Task: estimate the ωB97X-D3(BJ) result for the proton-transfer transition state of the gas-phase ligand exchange RuCl4 + (CH3)3CNH2 → Ru((CH3)3CNH)Cl3 + HCl (singlet path).
Answer: imaginary frequency magnitude 417 cm-1 and total Hirshfeld charge of the reactant 1 fragment -0.11 e

Task: estimate the ωB97X-D3(BJ) result for the transition state of the gas-phase protolysis TaH2Cp2F + HF → TaHCp2F2 + H2 (singlet path).
Answer: imaginary frequency magnitude 608 cm-1, Ta–H distance for the extra bond between the two reactants 2.11 Å, order of the additional tantalum-hydrogen bond between the two reacting species from Mayer analysis 0.16 and total Hirshfeld charge of the reactant 1 fragment 0.21 e

Q: What does B3LYP-D4/C-PCM give for the second transition state in the aqueous cleavage of the Si-H bond of SiH-H on an edge of a ten-atom cage cut from silicon and capped with H, as on a (100) face (a cluster model of silicon) by HF2⁻ (3 further explicit waters, etchant at 1 mol/L, associative path; at this point: Si-H breaks and H transfer)?
A: The imaginary frequency magnitude is 373 cm-1.

Q: What does B3LYP-D4/C-PCM give for the second activated complex formed as H3PO4 splits the indium–oxygen bond of In(OH)F(H2O)-OIn(OH)2(H2O) (a cluster mimicking In2O3) in aqueous solution (3 further explicit waters, etchant at 1 mol/L, a path on which the metal first binds the new group; at this point: In-O breaks)?
A: The imaginary frequency magnitude is 88 cm-1.

Q: What does ωB97X-D3(BJ) give for the transition state for the oxidative addition reaction RhH(PF3)3 + NH3 → RhH2(NH2)(PF3)3 in the gas phase (singlet path)?
A: The imaginary frequency magnitude is 1156 cm-1 and the total Hirshfeld charge of the reactant 1 fragment is 0.14 e.

Q: What does ωB97X-D3(BJ) give for the transition state of the gas-phase ligand exchange Co(Me-amd)2 + BH3 → CoH(Me-amd) + BH2N(C(CH3)(NCH3))(CH3) (quartet path, step 2 of 2; Me-amd: N,N'-dimethylacetamidinate)?
A: The imaginary frequency magnitude is 29 cm-1, the total Hirshfeld charge of the reactant 1 fragment is 0.22 e and the net spin population (α − β) on the first reactant moiety is 2.93.

Q: What does ωB97X-D3(BJ) give for the saddle point for the gas-phase TaClF4 + HCl → TaCl2F3 + HF protonolysis reaction (singlet path)?
A: The imaginary frequency magnitude is 626 cm-1 and the total Hirshfeld charge of the reactant 1 fragment is -0.05 e.

Q: What does ωB97X-D3(BJ) give for the transition state of the gas-phase ligand exchange WH3Cl2 + AlH3 → WH4Cl + AlH2Cl (doublet path, step 1 of 2)?
A: The imaginary frequency magnitude is 66 cm-1, the W–Al distance for the extra bond between the two reactants is 2.62 Å, the order of the additional tungsten-aluminum bond between the two reacting species from Mayer analysis is 0.52, the W–H distance for the extra bond between the two reactants is 1.89 Å, the order of the additional tungsten-hydrogen bond between the two reacting species from Mayer analysis is 0.41 and the total Hirshfeld charge of the reactant 1 fragment is -0.16 e.

Q: What does ωB97X-D3(BJ) give for the transition state for the oxidative addition reaction Pt(CH3)2(CO)2 + HBr → PtH(CH3)2Br(CO)2 in the gas phase (singlet path)?
A: The imaginary frequency magnitude is 580 cm-1 and the total Hirshfeld charge of the reactant 1 fragment is 0.18 e.

Q: What does ωB97X-D3(BJ) give for the transition state of the gas-phase abstraction Rh(EtCp)(cod) + OH → Rh(cyclo[C(CH2CH2)CHCHCHCH])(cod) + H2O (doublet path; cod: 1,5-cyclooctadiene)?
A: The imaginary frequency magnitude is 714 cm-1, the total Hirshfeld charge of the reactant 1 fragment is 0.10 e and the net spin population (α − β) on the first reactant moiety is 0.36.

Q: What does ωB97X-D3(BJ) give for the transition state of the gas-phase abstraction reaction between Al(C2H5)3 and CF3 to give Al(C2H4)(C2H5)2 and CHF3 (doublet path)?
A: The imaginary frequency magnitude is 1167 cm-1, the Al–F distance for the extra bond between the two reactants is 2.26 Å, the order of the additional aluminum-fluorine bond between the two reacting species from Mayer analysis is 0.17, the total Hirshfeld charge of the reactant 1 fragment is -0.06 e and the net spin population (α − β) on the first reactant moiety is 0.47.

Q: What does ωB97X-D3(BJ) give for the transition state of the gas-phase oxygen transfer Cu(acac) + N2O → CuO(acac) + N2 (triplet path, step 2 of 2; acac: acetylacetonate)?
A: The imaginary frequency magnitude is 620 cm-1, the Cu–N distance for the extra bond between the two reactants is 2.53 Å, the order of the additional copper-nitrogen bond between the two reacting species from Mayer analysis is 0.13, the total Hirshfeld charge of the reactant 1 fragment is 0.42 e and the net spin population (α − β) on the first reactant moiety is 0.92.

Task: estimate the ωB97X-D3(BJ) result for the transition state for the gas-phase ligand-exchange reaction RuF5 + SiH(CH3)3 → RuHF4 + SiF(CH3)3 (quartet path).
Answer: imaginary frequency magnitude 207 cm-1, Ru–Si distance for the extra bond between the two reactants 2.97 Å, order of the additional ruthenium-silicon bond between the two reacting species from Mayer analysis 0.18, total Hirshfeld charge of the reactant 1 fragment -0.27 e and net spin population (α − β) on the first reactant moiety 3.01

Task: estimate the ωB97X-D3(BJ) result for the transition state of the gas-phase ligand exchange Al(CH3CH(CH3)O)(CH3)2 + GeH4 → AlH(CH3)2 + GeH3OCH(CH3)2 (singlet path).
Answer: imaginary frequency magnitude 244 cm-1, Al–Ge distance for the extra bond between the two reactants 2.88 Å, order of the additional aluminum-germanium bond between the two reacting species from Mayer analysis 0.18 and total Hirshfeld charge of the reactant 1 fragment -0.02 e

Q: What does B3LYP-D4/C-PCM give for transition state 1 in the aqueous-phase Sc–O scission of the Sc2O3 model cluster Sc(OH)F(H2O)-OSc(OH)2(H2O) by H3PO4 (3 further explicit waters, etchant at 1 mol/L, a path on which the metal first binds the new group; at this point: Sc-O forms)?
A: The imaginary frequency magnitude is 64 cm-1.

Task: estimate the ωB97X-D3(BJ) result for the transition state on the gas-phase abstraction pathway from Al(C2H5)3 + O to Al(CH3CH)(C2H5)2 + OH (triplet path).
Answer: imaginary frequency magnitude 1604 cm-1, Al–O distance for the extra bond between the two reactants 1.77 Å, order of the additional aluminum-oxygen bond between the two reacting species from Mayer analysis 0.99, total Hirshfeld charge of the reactant 1 fragment 0.35 e and net spin population (α − β) on the first reactant moiety 1.40

Task: estimate the ωB97X-D3(BJ) result for the transition state of the gas-phase protolysis Si(CH3)3(N(CH3)2) + PH3 → CH3Si(CH3)2PH2 + HN(CH3)2 (singlet path).
Answer: imaginary frequency magnitude 155 cm-1 and total Hirshfeld charge of the reactant 1 fragment 0.33 e

Q: What does ωB97X-D3(BJ) give for the transition state of the gas-phase abstraction reaction between Sn(CH3)4 and NH2 to give Sn(CH2)(CH3)3 and NH3 (doublet path)?
A: The imaginary frequency magnitude is 1816 cm-1, the total Hirshfeld charge of the reactant 1 fragment is 0.06 e and the net spin population (α − β) on the first reactant moiety is 0.48.

Task: estimate the ωB97X-D3(BJ) result for the transition state for the gas-phase ligand-exchange reaction In(C2H5)2F + Zn(C2H5)2 → In(C2H5)3 + Zn(C2H5)F (singlet path).
Answer: imaginary frequency magnitude 36 cm-1 and total Hirshfeld charge of the reactant 1 fragment -0.17 e

Q: What does ωB97X-D3(BJ) give for the transition state of the gas-phase oxidative addition CoCl2 + H2O → CoH(OH)Cl2 (doublet path)?
A: The imaginary frequency magnitude is 904 cm-1, the total Hirshfeld charge of the reactant 1 fragment is -0.04 e and the net spin population (α − β) on the first reactant moiety is 0.97.

Q: What does B3LYP-D4/C-PCM give for the first transition state in the aqueous cleavage of the Sn-O bond of Sn(OH)3-OIn(OH)2(H2O) (a cluster model of an oxide of In, Ga, Zn or Sn, such as IGZO or ITO) by oxalic acid (3 further explicit waters, etchant at 1 mol/L, a path on which the metal first binds the new group; at this point: Sn-O forms)?
A: The imaginary frequency magnitude is 48 cm-1, the d(Sn–O) of the forming bond is 3.042 Å and the angle between the forming bond and the leaving-group bond is 141 deg.

Q: What does ωB97X-D3(BJ) give for the transition state of the gas-phase ligand exchange ScCl3 + Si(CH3)3(N(CH3)2) → Sc(N(CH3)2)Cl2 + SiCl(CH3)3 (singlet path)?
A: The imaginary frequency magnitude is 172 cm-1 and the total Hirshfeld charge of the reactant 1 fragment is -0.11 e.

Task: estimate the ωB97X-D3(BJ) result for the transition state for the gas-phase ligand-exchange reaction MoO2F2 + SiH2I2 → MoO2FI + SiH2FI (singlet path).
Answer: imaginary frequency magnitude 121 cm-1 and total Hirshfeld charge of the reactant 1 fragment -0.09 e

Q: What does ωB97X-D3(BJ) give for the transition state of the gas-phase ligand exchange SiH3OCH3 + BH3 → SiH4 + BH2OCH3 (singlet path)?
A: The imaginary frequency magnitude is 197 cm-1, the Si–B distance for the extra bond between the two reactants is 2.34 Å, the order of the additional silicon-boron bond between the two reacting species from Mayer analysis is 0.23 and the total Hirshfeld charge of the reactant 1 fragment is 0.09 e.